Computed values

| compound | symmetry | case | method | remark | P_min (q = 0), lowest principal value of the elastic dipole tensor Pij (P > 0 for expansion) [eV] | intermediate principal elastic dipole component, charge 0 (sign convention: positive = expansive) [eV] | highest principal component of the elastic dipole tensor, P_max (charge state 0, positive for expansion of the host) [eV] |
|---|---|---|---|---|---|---|---|
| 4H-carborundum | P6₃mc | Ti_Si–C_Si, in its lowest form at each charge | hybrid DFT (HSE06) | not checked against measurements | -11.5 | -7.9 | -2.8 |